Relaxed structures from a DFT study of interstitial O near the interface of amorphous HfO2 on amorphous Al2O3

They can include metastable forms and reference structures, such as a clean host or a free molecule. Learned potentials proposed many of the starting structures, and made any amorphous part.

A periodic cell (Al52Hf40O159), relaxed in HSE06:
251
Lattice="11 0 0 0 11 0 0 0 23.3476" pbc="T T T"
O 0.759 4.586 0.116
Hf 10.989 6.622 0.254
O 2.48 0.326 0.401
Hf 4.686 2.169 0.419
Hf 1.329 9.642 0.405
O 9.678 3.098 0.517
O 3.844 5.453 0.528
O 6.809 7.258 0.625
Hf 8.183 1.846 0.784
Hf 4.637 9.924 1.02
Hf 7.977 9.104 1.141
O 9.686 8.025 1.207
O 4.327 7.747 1.449
O 1.318 7.766 1.417
O 7.449 5.181 1.456
O 8.538 10.983 1.462
O 1.046 1.999 1.653
O 5.061 3.669 1.941
Hf 5.322 5.733 1.948
O 4.428 0.989 1.983
O 10.201 5.612 1.994
Hf 0.119 3.808 2.144
O 6.238 9.824 2.189
O 0.573 10.108 2.237
O 3.067 9.829 2.287
O 7.072 1.757 2.587
Hf 2.35 0.764 2.705
Hf 10.682 8.397 3.02
O 1.657 4.475 3.08
Hf 2.866 7.933 3.107
Hf 8.466 5.309 3.215
O 8.452 9.123 3.238
O 3.894 6.229 3.408
O 9.579 3.518 3.475
O 6.639 6.482 3.497
Hf 7.406 10.963 3.563
Hf 5.364 2.615 3.675
O 1.161 7.302 3.926
O 3.547 1.806 4.095
O 9.432 6.965 4.108
O 7.147 3.986 4.265
O 9.079 0.675 4.44
O 1.342 0.856 4.433
O 4.591 4.2 4.638
Hf 2.663 5.076 4.683
Hf 7.57 7.922 4.768
O 3.441 8.789 4.753
O 10.749 9.199 4.895
Hf 8.494 2.597 5.035
O 6.563 1.532 5.081
O 6.708 9.838 5.186
Hf 10.824 0.102 5.441
O 1.944 3.439 5.578
Hf 5.762 5.568 5.65
O 7.777 6.041 5.768
O 5.808 7.599 5.824
O 10.073 5.003 6.035
Hf 10.611 7.151 5.976
O 4.272 0.268 6.083
Hf 2.683 1.582 6.098
O 1.361 5.95 6.09
Hf 4.715 9.275 6.124
O 10.351 2.11 6.198
O 8.746 8.44 6.284
O 3.841 5.924 6.435
O 1.455 10.991 6.8
O 8.115 3.155 6.903
O 4.404 2.802 7.017
Hf 0.636 4.069 7.005
Hf 5.691 1.229 7.243
O 0.974 8.195 7.245
O 9.915 10.613 7.339
Hf 7.922 9.807 7.434
O 7.749 0.799 7.503
O 6.294 4.997 7.518
Hf 8.482 5.096 7.458
Hf 2.542 6.904 7.697
O 1.646 2.38 7.831
O 9.773 6.778 7.837
O 3.711 8.664 7.833
O 5.88 10.118 7.794
Hf 9.444 1.768 8.069
Hf 0.648 9.916 8.325
O 10.087 3.787 8.409
O 1.551 5.25 8.409
O 3.896 0.775 8.679
Hf 4.928 4.016 8.656
O 6.032 2.33 8.971
O 8.342 9.165 9.246
O 10.988 0.771 9.344
O 4.14 5.874 9.314
Hf 4.292 9.911 9.443
O 8.375 5.47 9.504
Hf 2.228 1.631 9.616
O 3.217 3.477 9.696
O 2.123 10.316 9.715
Hf 9.435 7.302 9.796
O 2.215 7.263 9.905
O 10.99 8.672 9.872
O 8.896 2.167 9.971
O 5.774 8.44 10.031
Hf 2.209 5.187 10.298
Hf 9.584 4.048 10.507
O 5.823 10.917 10.49
O 0.789 3.782 10.567
O 5.618 3.971 10.798
Hf 5.577 1.869 10.91
Hf 4.533 7.117 10.883
O 10.508 6.036 10.991
Hf 7.273 9.576 11.01
O 3.603 8.92 11.23
Hf 10.187 0.84 11.279
O 3.694 1.467 11.268
Hf 1.496 8.864 11.326
O 8.385 7.851 11.446
O 1.267 1.439 11.578
O 8.245 0.262 11.732
O 8.245 4.422 12.028
Al 6.522 4.748 12.045
O 3.206 5.94 12.023
O 6.147 6.488 12.011
O 10.146 2.694 12.093
O 10.977 10.098 12.086
Al 0.845 3.162 12.23
Al 2.716 1.203 12.745
O 6.451 2.061 12.714
Al 10.729 6.256 12.747
O 1.101 7.428 12.81
Al 7.498 7.322 12.946
O 6.87 9.08 12.963
O 0.605 4.754 13.112
O 2.106 10.469 13.228
Al 8.105 1.313 13.309
O 2.199 2.891 13.37
O 9.057 6.322 13.542
Al 2.729 6.605 13.641
O 4.213 0.662 13.695
O 9.814 0.73 13.655
O 6.579 4.616 13.832
Al 0.315 10.662 13.863
Al 8.361 4.535 13.956
O 3.503 8.197 14.021
Al 5.617 1.532 14.23
O 8.615 2.8 14.275
Al 3.544 10.02 14.281
O 7.019 0.449 14.509
O 4.355 5.891 14.505
Al 6.825 9.681 14.637
Al 1.483 4.065 14.681
O 6.745 7.317 14.729
O 0.821 1.185 14.916
Al 10.182 2.096 14.923
Al 4.882 7.556 15.035
Al 5.396 4.644 15.114
O 1.914 5.82 15.077
O 10.789 9.623 15.191
O 5.165 9.505 15.268
O 5.232 2.855 15.355
O 10.8 3.793 15.368
O 8.199 9.165 15.628
O 8.389 5.2 15.791
O 3.014 10.76 15.806
Al 8.192 7.287 15.881
Al 2.167 1.319 16.043
O 2.374 3.182 15.989
O 9.966 7.07 16.177
O 9.55 1.188 16.31
Al 10.197 5.172 16.435
Al 9.285 10.393 16.36
Al 0.039 8.446 16.472
O 4.376 7.396 16.713
Al 2.178 6.235 16.811
O 5.841 4.896 16.882
Al 4.364 10.306 16.993
Al 5.472 2.448 17.123
O 1.615 7.927 17.136
O 5.238 0.784 17.154
O 7.216 2.857 17.407
Al 7.622 4.68 17.361
O 0.644 5.54 17.388
O 7.405 7.154 17.515
Al 8.445 1.616 17.588
O 10.35 9.683 17.614
O 8.02 10.917 17.692
O 2.405 1.544 17.752
Al 2.493 3.38 17.779
Al 5.674 7.657 17.833
O 9.507 4.392 17.932
O 3.142 5.207 17.884
O 5.593 9.384 18.043
O 2.995 10.08 18.239
O 4.339 3.18 18.357
Al 4.847 4.998 18.411
Al 2.114 8.671 18.666
Al 6.959 10.151 18.843
O 1.112 3.591 18.932
O 9.137 2.043 19.13
Al 0.092 5.11 19.074
O 7.598 5.137 19.138
O 5.361 6.582 19.174
Al 10.68 10.379 19.21
Al 2.629 0.538 19.256
Al 8.046 6.942 19.328
O 9.774 6.802 19.517
O 0.809 0.654 19.561
Al 8.791 3.813 19.583
O 7.678 8.735 19.652
O 0.665 8.987 19.654
O 3.026 7.937 19.96
O 6.722 0.478 20.076
O 1.103 6.25 20.067
Al 0.928 2.351 20.172
O 5.306 4.397 20.203
O 2.685 2.057 20.257
Al 3.915 3.245 20.406
O 9.433 10.754 20.364
Al 8.29 1.268 20.537
O 10.231 4.207 20.544
Al 0.001 7.579 20.484
O 3.66 10.731 20.598
Al 2.68 6.356 20.837
O 7.809 3.014 20.853
Al 5.738 6.027 20.914
Al 3.938 8.974 21.086
Al 5.269 0.298 21.193
O 2.971 4.592 21.168
O 7.323 6.891 21.207
O 5.632 9.442 21.154
O 4.997 2.218 21.43
Al 7.182 8.656 21.405
Al 6.345 3.418 21.621
O 4.385 6.953 21.658
O 0.479 2.469 21.905
Al 9.606 10.603 22.109
O 0.024 8.113 22.181
O 8.568 1.021 22.305
Al 10.367 3.912 22.36
O 6.311 5.013 22.35
O 8.449 9.335 22.468
O 2.033 6.483 22.557
O 9.411 5.552 22.694
O 3.242 8.946 22.816
O 0.145 10.943 22.834
Al 2.53 4.629 22.939
O 5.287 0.27 23.001
Al 7.7 5.796 23.087
Al 1.386 1.656 23.238
O 2.868 2.881 23.248
O 6.301 8.41 23.249
O 6.599 2.665 23.283
Al 3.565 7.148 23.273

A periodic cell (Al52Hf40O159, charge -1, net moment 1 μB), relaxed in HSE06:
251
Lattice="11 0 0 0 11 0 0 0 23.3476" pbc="T T T"
O 0.75 4.582 0.127
Hf 10.973 6.621 0.255
O 2.467 0.354 0.394
Hf 4.658 2.17 0.416
Hf 1.353 9.649 0.426
O 9.69 3.046 0.536
O 3.873 5.441 0.508
Hf 8.157 1.824 0.81
O 6.947 7.05 0.838
Hf 4.7 9.897 0.977
Hf 7.887 8.974 1.105
O 9.698 8.014 1.198
O 4.334 7.726 1.436
O 1.298 7.763 1.43
O 8.423 10.934 1.466
O 7.467 4.878 1.607
O 1.054 1.997 1.672
O 5.032 3.649 1.948
Hf 5.364 5.74 1.934
O 4.439 0.985 1.981
O 10.165 5.581 2.027
Hf 0.098 3.793 2.16
O 3.049 9.801 2.209
O 6.188 9.768 2.285
O 0.575 10.117 2.261
O 7.093 1.755 2.638
Hf 2.362 0.737 2.691
Hf 10.679 8.392 3.003
O 1.645 4.475 3.079
Hf 2.882 7.93 3.085
O 8.45 9.075 3.224
Hf 8.479 5.251 3.329
O 3.909 6.223 3.395
O 9.587 3.468 3.531
O 6.639 6.427 3.541
Hf 7.413 10.914 3.522
Hf 5.361 2.598 3.667
O 1.181 7.308 3.936
O 3.556 1.773 4.101
O 9.465 6.961 4.124
O 7.128 3.939 4.345
O 1.354 0.842 4.432
O 9.079 0.622 4.454
O 4.58 4.183 4.633
Hf 2.672 5.075 4.661
O 3.497 8.808 4.712
Hf 7.598 7.904 4.77
O 10.758 9.182 4.901
O 6.541 1.502 5.117
Hf 8.472 2.528 5.056
O 6.76 9.818 5.23
Hf 10.834 0.084 5.431
O 1.957 3.433 5.573
Hf 5.782 5.543 5.617
O 7.817 5.996 5.726
O 5.842 7.577 5.842
O 10.104 4.996 6.027
Hf 10.647 7.153 5.96
O 4.272 0.249 6.105
Hf 2.688 1.568 6.082
O 1.39 5.944 6.091
Hf 4.748 9.26 6.115
O 10.356 2.083 6.197
O 8.768 8.402 6.298
O 3.865 5.913 6.429
O 1.467 10.984 6.802
O 8.14 3.14 6.92
O 4.415 2.796 7.013
Hf 0.658 4.068 7
Hf 5.709 1.226 7.221
O 1.007 8.19 7.245
O 9.928 10.592 7.337
Hf 8.51 5.083 7.443
Hf 7.93 9.799 7.404
O 7.771 0.792 7.495
O 6.322 4.992 7.499
Hf 2.574 6.891 7.689
O 1.655 2.373 7.829
O 9.81 6.758 7.835
O 3.734 8.655 7.823
O 5.892 10.121 7.801
Hf 9.465 1.757 8.067
Hf 0.661 9.906 8.316
O 10.109 3.781 8.406
O 1.568 5.249 8.409
Hf 4.949 4.016 8.63
O 3.91 0.782 8.701
O 6.05 2.331 8.958
O 8.345 9.151 9.229
O 10.998 0.763 9.346
O 4.156 5.872 9.301
Hf 4.304 9.912 9.432
O 8.384 5.465 9.491
Hf 2.238 1.629 9.613
O 3.238 3.473 9.686
O 2.133 10.311 9.71
Hf 9.444 7.3 9.779
O 2.246 7.26 9.912
O 0.004 8.662 9.871
O 8.911 2.166 9.97
O 5.78 8.439 10.028
Hf 2.232 5.177 10.291
Hf 9.592 4.051 10.498
O 5.827 10.915 10.497
O 0.805 3.782 10.565
O 5.629 3.974 10.786
Hf 5.572 1.872 10.892
Hf 4.531 7.123 10.873
O 10.509 6.032 10.983
Hf 7.285 9.573 10.995
O 3.613 8.928 11.23
Hf 10.193 0.846 11.275
O 3.694 1.477 11.276
Hf 1.504 8.869 11.324
O 8.393 7.849 11.437
O 1.269 1.442 11.578
O 8.252 0.263 11.722
O 8.249 4.423 12.018
Al 6.528 4.754 12.033
O 3.217 5.933 12.021
O 6.15 6.493 12.002
O 10.152 2.702 12.09
O 10.979 10.101 12.084
Al 0.849 3.167 12.229
Al 2.714 1.21 12.748
O 6.445 2.061 12.701
Al 10.732 6.258 12.736
O 1.105 7.428 12.798
Al 7.504 7.326 12.939
O 6.885 9.084 12.954
O 0.608 4.759 13.109
O 2.103 10.475 13.226
Al 8.101 1.318 13.297
O 2.199 2.897 13.371
O 9.062 6.321 13.532
Al 2.732 6.606 13.634
O 4.204 0.673 13.705
O 9.81 0.737 13.652
O 6.582 4.628 13.821
Al 0.309 10.667 13.863
Al 8.363 4.544 13.953
O 3.495 8.203 14.01
Al 5.614 1.541 14.226
O 8.61 2.806 14.265
Al 3.539 10.024 14.279
O 7.016 0.456 14.498
O 4.358 5.904 14.497
Al 6.822 9.689 14.625
Al 1.477 4.075 14.682
O 6.744 7.329 14.725
O 0.814 1.193 14.913
Al 10.174 2.103 14.922
Al 4.876 7.571 15.027
Al 5.402 4.66 15.106
O 1.915 5.829 15.071
O 5.159 9.512 15.244
O 10.781 9.63 15.189
O 5.231 2.873 15.34
O 10.789 3.806 15.362
O 8.186 9.183 15.634
O 8.38 5.211 15.79
O 2.996 10.755 15.803
Al 8.172 7.31 15.9
Al 2.164 1.326 16.039
O 2.366 3.188 15.983
O 9.945 7.09 16.182
O 9.539 1.207 16.315
Al 10.184 5.186 16.434
Al 9.254 10.415 16.38
Al 0.02 8.465 16.479
O 4.351 7.418 16.7
Al 2.174 6.255 16.807
O 5.834 4.909 16.873
Al 4.348 10.321 16.994
O 5.213 0.807 17.114
Al 5.465 2.468 17.112
O 1.599 7.946 17.138
O 7.207 2.872 17.393
Al 7.616 4.694 17.367
O 0.636 5.56 17.373
O 7.377 7.175 17.522
Al 8.437 1.64 17.6
O 10.334 9.708 17.617
O 2.406 1.556 17.744
O 7.995 10.947 17.691
Al 2.487 3.391 17.777
Al 5.643 7.671 17.836
O 9.503 4.404 17.931
O 3.133 5.208 17.864
O 5.59 9.404 18.015
O 2.984 10.098 18.246
O 4.344 3.197 18.358
Al 4.838 5.009 18.408
Al 2.092 8.693 18.671
O 1.089 3.604 18.907
Al 6.937 10.176 18.862
O 9.121 2.073 19.14
Al 0.08 5.129 19.063
O 7.586 5.147 19.131
O 5.307 6.584 19.155
Al 10.657 10.399 19.224
Al 2.605 0.564 19.258
Al 8.027 6.991 19.349
O 0.791 0.68 19.546
O 9.766 6.791 19.494
Al 8.784 3.843 19.602
O 7.735 8.813 19.641
O 0.639 9 19.654
O 1.107 6.263 20.046
O 3.003 7.964 19.965
O 6.712 0.547 20.059
O 2.666 2.1 20.235
Al 0.903 2.38 20.166
O 5.311 4.413 20.231
Al 3.907 3.272 20.417
O 9.437 10.798 20.391
Al 10.984 7.574 20.466
Al 8.29 1.29 20.56
O 10.243 4.216 20.552
O 3.605 10.78 20.613
Al 2.677 6.375 20.84
O 7.831 3.038 20.894
Al 5.755 6.046 20.922
O 5.603 9.49 20.96
O 7.258 6.965 21.078
Al 3.913 9.016 21.07
Al 5.245 0.336 21.16
O 2.954 4.609 21.163
O 4.987 2.247 21.428
Al 7.124 8.698 21.416
Al 6.349 3.441 21.639
O 4.384 6.957 21.642
O 0.459 2.458 21.906
Al 9.578 10.586 22.137
O 0.006 8.056 22.163
O 8.534 1.002 22.33
Al 10.354 3.896 22.379
O 6.381 5.039 22.373
O 8.466 9.28 22.46
O 2.041 6.484 22.571
O 9.385 5.5 22.747
O 3.233 8.946 22.797
Al 2.526 4.645 22.944
O 0.128 10.908 22.855
O 5.25 0.29 22.961
Al 1.374 1.675 23.248
O 2.846 2.893 23.237
O 6.19 8.77 23.192
O 6.581 2.655 23.294
Al 7.728 5.637 23.34
Al 3.597 7.143 23.256

A periodic cell (Al52Hf40O159, charge -2), relaxed in HSE06:
251
Lattice="11 0 0 0 11 0 0 0 23.3476" pbc="T T T"
O 0.813 4.48 0.142
Al 7.926 5.458 0.052
Al 3.321 7.066 0.05
Hf 0.089 6.554 0.196
Hf 4.672 2.101 0.392
Hf 1.263 9.482 0.382
O 2.396 0.195 0.545
O 9.917 2.886 0.484
O 3.645 5.359 0.637
Hf 8.198 1.961 0.865
Hf 4.906 9.598 0.861
Hf 8.051 8.848 1.044
O 10.268 8.376 1.108
O 7.982 6.8 1.208
O 1.782 7.552 1.161
O 7.906 4.247 1.371
O 4.398 7.597 1.45
O 8.521 10.998 1.488
O 1.106 1.929 1.754
O 5.131 3.647 1.85
O 10.354 5.703 1.994
O 4.501 1.2 2.108
Hf 0.168 3.761 2.12
O 6.386 9.678 2.165
Hf 4.894 5.617 2.274
O 3.605 9.909 2.422
O 1.1 9.705 2.472
Hf 2.496 0.67 2.725
O 7.16 1.772 2.732
O 1.736 4.428 3.018
Hf 8.423 5.271 2.979
Hf 2.772 8.206 3.073
Hf 10.616 8.222 3.128
O 8.567 9.003 3.185
O 6.569 6.352 3.398
Hf 7.526 10.877 3.388
O 9.633 3.547 3.487
Hf 5.331 2.592 3.604
O 3.711 6.515 3.598
O 1.159 7.128 3.826
O 3.527 1.874 4.171
O 4.566 4.422 4.244
O 9.375 6.877 4.18
O 7.181 4.054 4.287
O 1.348 0.827 4.435
O 9.058 0.644 4.508
Hf 2.426 5.301 4.626
Hf 7.473 7.891 4.692
O 3.155 8.895 4.897
O 10.772 9.154 4.935
Hf 8.443 2.615 4.988
O 6.613 9.825 5.007
O 6.461 1.687 5.206
Hf 10.828 0.097 5.447
O 1.889 3.564 5.58
Hf 5.671 5.567 5.615
O 5.619 7.589 5.603
O 7.627 6.174 5.9
Hf 4.645 9.325 6.034
O 4.196 0.311 6.107
Hf 2.623 1.665 6.064
O 9.994 5.085 6.144
O 1.245 6.054 6.145
Hf 10.457 7.192 6.082
O 10.353 2.132 6.211
O 8.634 8.529 6.198
O 3.757 5.854 6.448
O 1.414 0.046 6.851
O 8.115 3.18 6.893
O 4.341 2.869 6.954
Hf 0.586 4.112 7.023
Hf 5.67 1.29 7.154
O 0.893 8.218 7.329
O 9.88 10.627 7.357
O 7.712 0.823 7.524
O 6.215 4.983 7.509
Hf 8.374 5.119 7.487
Hf 7.889 9.837 7.456
Hf 2.503 6.944 7.699
O 5.847 10.137 7.722
O 1.616 2.448 7.845
O 3.7 8.676 7.815
O 9.594 6.895 7.88
Hf 9.406 1.804 8.049
Hf 0.608 9.954 8.346
O 10.043 3.811 8.441
O 1.492 5.302 8.434
Hf 4.832 4.039 8.611
O 3.85 0.818 8.699
O 5.965 2.381 8.926
O 4.086 5.907 9.304
O 8.311 9.217 9.277
O 10.968 0.812 9.358
Hf 4.266 9.944 9.4
O 8.332 5.486 9.54
Hf 2.191 1.654 9.607
O 3.163 3.511 9.727
O 2.098 10.332 9.729
Hf 9.398 7.342 9.847
O 2.192 7.306 9.931
O 10.95 8.703 9.918
O 8.859 2.175 9.98
O 5.752 8.464 10.014
Hf 2.159 5.223 10.313
Hf 9.552 4.057 10.507
O 5.806 10.952 10.452
O 0.748 3.803 10.574
O 5.584 4.001 10.797
Hf 5.54 1.91 10.875
Hf 4.502 7.149 10.868
O 10.492 6.057 10.998
Hf 7.226 9.609 11.022
O 3.6 8.958 11.223
Hf 10.158 0.859 11.28
O 3.671 1.493 11.274
Hf 1.485 8.901 11.341
O 8.348 7.888 11.476
O 1.239 1.455 11.583
O 8.218 0.277 11.745
O 8.217 4.432 12.032
Al 6.497 4.775 12.037
O 3.196 5.962 12.025
O 6.12 6.517 12.008
O 10.118 2.706 12.104
O 10.946 10.122 12.102
Al 0.817 3.176 12.23
Al 2.691 1.218 12.739
O 6.413 2.07 12.697
Al 10.718 6.274 12.753
O 1.088 7.448 12.817
Al 7.464 7.342 12.967
O 6.824 9.102 12.976
O 0.594 4.773 13.105
O 2.089 10.467 13.202
Al 8.076 1.337 13.307
O 2.181 2.908 13.359
O 9.045 6.334 13.535
Al 2.726 6.618 13.641
O 4.174 0.683 13.708
O 9.783 0.743 13.668
O 6.565 4.65 13.826
Al 0.289 10.672 13.868
Al 8.345 4.554 13.953
O 3.496 8.209 14.014
Al 5.585 1.553 14.228
O 8.589 2.816 14.278
Al 3.523 10.024 14.266
O 6.992 0.475 14.503
O 4.353 5.92 14.514
Al 6.811 9.713 14.645
Al 1.477 4.069 14.678
O 6.738 7.328 14.742
O 0.812 1.188 14.9
Al 10.161 2.102 14.925
Al 4.874 7.581 15.049
Al 5.399 4.679 15.122
O 1.918 5.82 15.061
O 10.785 9.627 15.198
O 5.215 2.895 15.333
O 10.789 3.796 15.343
O 5.152 9.514 15.258
O 8.187 9.187 15.623
O 8.387 5.211 15.787
O 2.977 10.725 15.79
Al 8.17 7.316 15.92
Al 2.174 1.307 16.021
O 2.374 3.17 15.967
O 9.948 7.087 16.188
O 9.546 1.195 16.319
Al 10.191 5.177 16.422
Al 9.264 10.403 16.388
Al 0.032 8.456 16.489
O 4.366 7.432 16.726
Al 2.193 6.229 16.803
O 5.861 4.915 16.876
O 5.22 0.797 17.03
Al 4.367 10.297 16.97
Al 5.482 2.453 17.09
O 1.613 7.919 17.125
O 7.217 2.85 17.349
O 0.658 5.523 17.336
Al 7.642 4.658 17.355
O 7.383 7.196 17.541
Al 8.434 1.617 17.6
O 10.334 9.69 17.626
O 2.484 1.526 17.713
O 7.999 10.925 17.692
Al 2.544 3.359 17.759
O 3.182 5.175 17.831
O 9.536 4.367 17.908
Al 5.65 7.674 17.88
O 5.615 9.412 18.03
O 3.016 10.058 18.217
O 4.413 3.19 18.377
Al 4.889 5.007 18.428
Al 2.136 8.651 18.661
O 1.146 3.555 18.859
Al 6.976 10.146 18.893
Al 0.134 5.064 19.024
O 9.086 2.064 19.136
O 7.619 5.121 19.098
Al 2.645 0.513 19.233
O 5.312 6.569 19.192
Al 10.678 10.377 19.238
Al 8.045 6.975 19.37
O 0.831 0.653 19.495
O 9.787 6.757 19.512
Al 8.819 3.833 19.602
O 0.676 8.976 19.623
O 7.776 8.802 19.675
O 1.172 6.234 19.929
O 3.05 7.911 19.945
O 6.731 0.504 20.085
Al 0.976 2.344 20.14
O 2.734 2.047 20.174
O 5.374 4.405 20.297
Al 3.986 3.204 20.376
Al 0.053 7.53 20.429
O 9.486 10.838 20.416
O 10.336 4.127 20.498
Al 8.29 1.301 20.589
O 3.612 10.71 20.602
Al 2.728 6.294 20.795
O 7.874 3.067 20.92
Al 5.753 6.042 21.036
O 5.609 9.426 21.005
O 2.993 4.507 21.111
O 7.269 6.935 21.057
Al 3.918 8.942 21.096
Al 5.246 0.277 21.176
O 5.044 2.187 21.383
Al 7.153 8.658 21.482
Al 6.378 3.443 21.667
O 4.323 6.869 21.736
O 0.556 2.378 21.87
O 0.15 8.048 22.113
Al 9.582 10.651 22.173
Al 10.472 3.801 22.338
O 8.53 1.038 22.357
O 1.958 6.304 22.418
O 8.593 9.245 22.427
O 6.466 5.047 22.463
O 9.553 5.401 22.66
O 3.197 8.884 22.792
Al 2.522 4.499 22.885
O 0.12 10.942 22.936
O 5.168 0.205 22.984
O 6.571 2.547 23.244
O 2.852 2.75 23.202
O 6.401 8.591 23.22
Al 1.311 1.524 23.313
